Calculated properties

We ran HISS on Ag on Hf's site in monoclinic HfO2 (P21/c) (net spin 1 μB at charge 0 and 0 μB at charge -1) (remark: one charge is never the lowest (negative U); the host also self-traps holes; such values missed their lab check) and found that its vertical photoluminescence energy for hole capture at charge -1 is 0.22 eV and its vertical photoionisation energy for hole release from charge state 0 is 3.21 eV. We ran r²SCAN on Co on Si's site in diamond cubic Si (Fd-3m) (net spin 1 μB at charge 0 and 2 μB at charge -1) (remark: may be a broken-symmetry spin state; such energies were too low in their lab check) and found that its E_em^vert (e⁻ capture, initial q = 0) is 0.19 eV, its vertical photoionisation energy for electron release from charge state -1 is 0.36 eV, its vertical photoluminescence energy for hole capture at charge -1 is 0.41 eV and its vertical photoionisation energy for hole release from charge state 0 is 0.59 eV. We ran r²SCAN on Nb at the Si position (NbSi) in β-Si3N4 (spin-polarized, total moment 0 μB at charge state +1 and 1 μB at charge state 0) (remark: such energies were too low in their lab check) and found that its E_em^vert (e⁻ capture, initial q = +1) is 2.26 eV, its vertical photoionisation energy for electron release from charge state 0 is 3.63 eV, its vertical photoluminescence energy for hole capture at charge 0 is 1.36 eV and its vertical photoionisation energy for hole release from charge state +1 is 2.73 eV. We ran HSE06 on a C interstitial (C_i) in 4H-SiC (spin-polarized, total moment 1 μB at charge state +1 and 2 μB at charge state 0) (remark: the spin is unsure; such energies were too low in their lab check) and found that its E_em^vert (e⁻ capture, initial q = +1) is 1.09 eV, its vertical photoionisation energy for electron release from charge state 0 is 2.04 eV, its vertical photoluminescence energy for hole capture at charge 0 is 1.10 eV and its vertical photoionisation energy for hole release from charge state +1 is 2.05 eV. When Hf on Si's site next to interstitial H in α-quartz SiO2 (P3221) (net spin 1 μB at charge 0 and 0 μB at charge -1, in a metastable form at charge -1) is calculated with DD-r²SCAN (remark: one charge is never the lowest (negative U); such values missed their lab check), the E_em^vert (e⁻ capture, initial q = 0) is 2.18 eV, the vertical photoionisation energy for electron release from charge state -1 is 6.49 eV, the vertical photoluminescence energy for hole capture at charge -1 is 4.09 eV and the vertical photoionisation energy for hole release from charge state 0 is 8.40 eV. When Sc on Ga's site next to interstitial H in wurtzite GaN (P63mc) (net spin 1 μB at charge 0 and 0 μB at charge -1) is calculated with HISS (remark: one charge is never the lowest (negative U); the pair isn't bound at some charges; such values missed their lab check), the E_em^vert (e⁻ capture, initial q = 0) is 0.92 eV, the vertical photoionisation energy for electron release from charge state -1 is 3.11 eV, the vertical photoluminescence energy for hole capture at charge -1 is 0.94 eV and the vertical photoionisation energy for hole release from charge state 0 is 3.14 eV.